Computed values

In₈P₃As₄Sb (R3m, No. 160), neutral interstitial copper atom (Cuᵢ), relative to the pure elements, supercell of 48 atoms by GGA-PBEsol → E_form 1.46 eV
Mn₂Rh₃Ge (Cmmm, No. 65) by r²SCAN → density of electronic states g(E) within roughly 0.4 eV on either side of the Fermi level 0.286 states/eV per atom, near-EF spin polarization 42.80 %, polycrystalline shear modulus in the Voigt-Reuss-Hill approximation 88.96 GPa, VRH Young's modulus 230.8 GPa, maximum local spin moment 4.101 μB, Poisson's ratio from the Hill-averaged bulk and shear moduli 0.297
Sc₃As₂S (P3̄m1, No. 164) by PET-MAD-S 1.6 (machine-learned potential) → lowest zone-center optical phonon frequency (negative if imaginary) 113.7 1/cm
Ni₃AuZn₂ (P4/mmm, No. 123) by vdW-DF-cx (remark: doubtful: it includes the strain energy of another functional's geometry) → formation energy per atom -0.15 eV atom⁻¹